## aqueous species Ta(C3H2O4)(C3H3O4)(OH)3⁻, distorted octahedral, singlet, ligand bound by 3 carboxyl O, protonated at carboxyl O; ligand, in any protonation state: malonate
B3LYP-D4/C-PCM with no outer waters results
shortest bond length from Ta to the ligand's carboxyl O: 2.048 Å
longest bond length from Ta to the ligand's carboxyl O: 2.186 Å
shortest bond length from Ta to hydroxide: 1.913 Å
longest bond length from Ta to hydroxide: 1.918 Å